An O atom (bonded to 1 Ga and 2 Zn; 3.09 Å from the defect) at interstitial H (charge -1; as a hydroxyl; nearest metals Zn at 2.4 Å, Zn at 2.5 Å, Ga at 2.6 Å, Zn at 2.7 Å and Ga at 3.2 Å) in amorphous ternary oxide containing gallium and zinc in a mole ratio of 1 to 2 was studied in r2SCAN (remark: not checked against measurements; a learned potential made the glass; the structure isn't a minimum in HSE06; metals trap two of the electrons, and in HSE06 such forms are almost never as stable as charge +1; includes a lasting rearrangement of the glass; without the cell's charged background, about 0.2 eV higher per unit of positive charge; with the core hole its sign may differ), where its initial-state O 1s binding-energy shift (relative to its element's mean in the defect-free film) equals -0.43 eV and its initial-state O 1s binding-energy shift (relative to the same atom without the defect) equals 0.20 eV. An O atom (bonded to 2 Ga and 1 Zn; 2.62 Å from the defect) at an O vacancy (charge +2; the missing O was bonded to 3 Ga and 1 Zn; nearest metals Ga at 1.9 Å, Ga at 2.3 Å, Zn at 2.5 Å, Ga at 2.8 Å and Ga at 3.0 Å) in amorphous ternary oxide containing gallium and zinc in a mole ratio of 5 to 1 was studied in r2SCAN (remark: not checked against measurements; a learned potential made the glass; includes a lasting rearrangement of the glass; without the cell's charged background, about 0.2 eV higher per unit of positive charge; with the core hole its sign may differ), where its initial-state O 1s binding-energy shift (relative to its element's mean in the defect-free film) equals -0.12 eV and its initial-state O 1s binding-energy shift (relative to the same atom without the defect) equals 0.21 eV. Within r2SCAN, an O atom (neighbours Zn at 1.92 Å (which has 4 O), Zn at 1.96 Å (3 O), In at 2.12 Å (5 O), Zn at 2.27 Å (3 O); 2.71 Å from the defect) at interstitial H (charge -1; as H on metal; nearest metals Zn at 1.6 Å, Zn at 1.7 Å, In at 3.0 Å, Zn at 3.0 Å and In at 3.1 Å) in amorphous ternary oxide containing indium and zinc in a mole ratio of 1 to 3 (remark: not checked against measurements; a learned potential made the glass; the structure isn't a minimum in HSE06; usually not the lowest form at this charge; without the cell's charged background, about 0.2 eV higher per unit of positive charge; with the core hole its sign may differ) is found to have an initial-state O 1s binding-energy shift (relative to its element's mean in the defect-free film) of -0.29 eV and an initial-state O 1s binding-energy shift (relative to the same atom without the defect) of -0.59 eV. Within r2SCAN, an O atom (bonded to 1 Ga and 2 Zn; 2.87 Å from the defect) at an O vacancy (charge 0; the missing O was bonded to 2 Ga and 2 Zn; nearest metals Ga at 1.6 Å, Ga at 1.8 Å, Zn at 2.5 Å, Zn at 2.6 Å and Zn at 2.8 Å) in amorphous ternary oxide containing gallium and zinc in a mole ratio of 2 to 1 (remark: not checked against measurements; a learned potential made the glass; with the core hole its sign may differ) is found to have an initial-state O 1s binding-energy shift (relative to its element's mean in the defect-free film) of 0.01 eV and an initial-state O 1s binding-energy shift (relative to the same atom without the defect) of 0.27 eV. An O atom (bonded to 3 In and 2 Zn; to 2 In and 2 Zn without the defect; 3.51 Å from the defect) at an O vacancy (charge +2; the missing O was bonded to 3 In and 1 Zn; nearest metals In at 2.3 Å, Zn at 2.4 Å, In at 2.7 Å, In at 2.8 Å and In at 3.0 Å) in amorphous ternary oxide containing indium and zinc in a mole ratio of 2 to 1 was studied in r2SCAN (remark: not checked against measurements; a learned potential made the glass; includes a lasting rearrangement of the glass; without the cell's charged background, about 0.2 eV higher per unit of positive charge; with the core hole its sign may differ), where its initial-state O 1s binding-energy shift (relative to its element's mean in the defect-free film) equals -0.20 eV and its initial-state O 1s binding-energy shift (relative to the same atom without the defect) equals 0.48 eV. Within r2SCAN, an O atom (bonded to 1 In and 2 Ga; 3.38 Å from the defect) at interstitial H (charge +1; as a hydroxyl; nearest metals Ga at 2.4 Å, In at 2.6 Å, Ga at 3.1 Å, Ga at 3.2 Å and In at 3.2 Å) in amorphous ternary oxide containing indium and gallium in a mole ratio of 1 to 2 (remark: not checked against measurements; a learned potential made the glass; includes a lasting rearrangement of the glass; without the cell's charged background, about 0.2 eV higher per unit of positive charge; with the core hole its sign may differ) is found to have an initial-state O 1s binding-energy shift (relative to its element's mean in the defect-free film) of -0.01 eV and an initial-state O 1s binding-energy shift (relative to the same atom without the defect) of 0.08 eV. An O atom (bonded to 1 In and 3 Zn; to 2 In and 2 Zn without the defect; 2.49 Å from the defect) at interstitial H (charge -1; as H on metal; nearest metals Zn at 1.7 Å, In at 1.8 Å, Zn at 2.7 Å, Zn at 2.8 Å and Zn at 3.0 Å) in amorphous In-Ga-Zn oxide (In:Ga:Zn = 2:1:3) was studied in r2SCAN (remark: not checked against measurements; a learned potential made the glass; usually not the lowest form at this charge; includes a lasting rearrangement of the glass; without the cell's charged background, about 0.2 eV higher per unit of positive charge; with the core hole its sign may differ), where its initial-state O 1s binding-energy shift (relative to its element's mean in the defect-free film) equals -0.33 eV and its initial-state O 1s binding-energy shift (relative to the same atom without the defect) equals -0.14 eV. Within r2SCAN, an O atom (bonded to 2 In, 1 Ga and 1 Zn; 3.76 Å from the defect) at an O vacancy with one H 2.1 Å away (charge -1; as H on metal; the missing O was bonded to 1 Ga and 3 Zn; the metals nearest to the vacant site are Ga at 1.7 Å, Zn at 1.8 Å, Zn at 2.0 Å, Zn at 2.6 Å and Zn at 2.7 Å) in melt-quenched amorphous InGaZnO4 (quench rate 270 K/ps) (remark: not checked against measurements; a learned potential made the glass; it may ionize in a larger cell; metals trap two of the electrons, and in HSE06 such forms are almost never as stable as charge +1; includes a lasting rearrangement of the glass; without the cell's charged background, about 0.2 eV higher per unit of positive charge; with the core hole its sign may differ) is found to have an initial-state O 1s binding-energy shift (relative to its element's mean in the defect-free film) of -0.28 eV and an initial-state O 1s binding-energy shift (relative to the same atom without the defect) of -0.11 eV. Within r2SCAN, an O atom (bonded to 3 Ga; 2.87 Å from the defect) at interstitial H (charge -1; as H on metal; nearest metals Ga at 1.5 Å, Ga at 2.4 Å, Ga at 2.8 Å, Ga at 3.1 Å and Ga at 3.3 Å) in In-Ga-Zn oxide (amorphous, 2:3:1 metal atomic ratio) (remark: not checked against measurements; a learned potential made the glass; usually not the lowest form at this charge; includes a lasting rearrangement of the glass; without the cell's charged background, about 0.2 eV higher per unit of positive charge; with the core hole its sign may differ) is found to have an initial-state O 1s binding-energy shift (relative to its element's mean in the defect-free film) of 0.44 eV and an initial-state O 1s binding-energy shift (relative to the same atom without the defect) of -0.34 eV. An O atom (bonded to 2 In and 2 Zn; 2.87 Å from the defect) at an O vacancy holding two H (charge +2; as one H on metal and a hydroxyl; the missing O was bonded to 2 In and 2 Zn; nearest metals In at 2.1 Å, Zn at 2.1 Å, Zn at 2.4 Å, In at 2.8 Å and Zn at 3.0 Å) in amorphous ternary oxide containing indium and zinc in a mole ratio of 1 to 2 was studied in r2SCAN (remark: not checked against measurements; a learned potential made the glass; without the cell's charged background, about 0.2 eV higher per unit of positive charge; with the core hole its sign may differ), where its initial-state O 1s binding-energy shift (relative to its element's mean in the defect-free film) equals -0.05 eV and its initial-state O 1s binding-energy shift (relative to the same atom without the defect) equals 0.20 eV. An O atom (bonded to 1 Ga and 2 Zn; 3.27 Å from the defect) at an O vacancy (charge 0; the missing O was bonded to 2 Ga and 1 Zn; nearest metals Zn at 1.4 Å, Ga at 1.7 Å, Ga at 3.0 Å, Ga at 3.1 Å and Ga at 3.4 Å) in amorphous ternary oxide containing gallium and zinc in a mole ratio of 1 to 1 was studied in r2SCAN (remark: not checked against measurements; a learned potential made the glass; with the core hole its sign may differ), where its initial-state O 1s binding-energy shift (relative to its element's mean in the defect-free film) equals 0.03 eV and its initial-state O 1s binding-energy shift (relative to the same atom without the defect) equals 0.04 eV. Within r2SCAN, an O atom (bonded to 2 In and 1 Zn; to 2 In, 1 Ga and 1 Zn without the defect; 3.25 Å from the defect) at an O vacancy holding two H (charge +2; as one H on metal and a hydroxyl; the missing O was bonded to 3 In and 1 Zn; nearest metals Zn at 1.9 Å, In at 2.1 Å, In at 2.2 Å, Ga at 3.7 Å and In at 3.8 Å) in amorphous In-Ga-Zn oxide (In:Ga:Zn = 2:1:2) (remark: not checked against measurements; a learned potential made the glass; without the cell's charged background, about 0.2 eV higher per unit of positive charge; with the core hole its sign may differ) is found to have an initial-state O 1s binding-energy shift (relative to its element's mean in the defect-free film) of -0.67 eV and an initial-state O 1s binding-energy shift (relative to the same atom without the defect) of -0.44 eV.